Within transition-state theory on ωB97M-V//r2SCAN+rVV10 with a CCSD(T) cluster correction, the reaction O-H* + AlMe3 → O-AlMe2* + CH4 (first ligand exchange) on α-quartz SiO2(0001) with 9.7 geminal silanols per nm² (1.44 nm² cell) (remark: r2SCAN+rVV10 missed its lab check on barriers) is found to have a log10 of the rate constant of crossing the barrier in s⁻¹ (from the adsorbed state, 300 °C) of 5.9 and a log10 of the rate constant of crossing the barrier in s⁻¹ (from the adsorbed state, 400 °C) of 6.9.

A pair made of H in an interstitial position and the vacancy in Ge (at the measured lattice, charge 0, spin 1/2, about Cs symmetry, nucleus: Ge with 4 Ge at 2.45 to 2.47 Å, 4.17 Å from the atom with the most spin, mean of 2 alike) was studied in r2SCAN on HSE06 geometries (remark: probably depends on the cell's size; sensitive to the k-mesh; rough, as it's sensitive to the k-mesh; the isotropic part lacks core polarization), where its isotropic ⁷³Ge hyperfine coupling a equals -7.48 MHz and its axial ⁷³Ge hyperfine coupling b (A∥ = a + 2b) equals -2.47 MHz.